calcium magnesium nitride in P-3m1, under uniaxial strain of -2.25% in the [0001] direction, other dimensions fixed by DFT (PBEsol) => energy relative to the unstrained cell 3.782 meV/atom, uniaxial stress, positive in tension -4.113 GPa
Ga2Te5 in I4/m, +2.25% uniaxial strain along [100] by HSE12 => lowest optical phonon at the zone centre (negative if imaginary) 63.69 cm⁻¹